Calculated properties

r2SCAN+rVV10 run on TiMo2CN2 [P-3m1, trigonal], in the TiNb2CN2 lattice finished: density of states within about 0.2 eV of the Fermi energy = 0.516 states/eV per atom
SevenNet-l3i5 (machine-learned potential) run on ScGaN2 [R-3m, rhombohedral], uniaxial strain ∥ [11-20]: -3% finished: strain energy per atom = 7.054 meV atom⁻¹, uniaxial stress (tension positive) = -7.726 GPa
PET-OMat-S (machine-learned potential) run on InGa2N3 [I-4m2, tetragonal], uniaxial strain ∥ [001]: +2% (remark: without LO-TO splitting) finished: maximum zone-center phonon frequency (no LO-TO splitting) = 619 1/cm
DFT-PBEsol run on WC-type MoP, under 5 GPa finished: volume strain ε_V = -2.031 %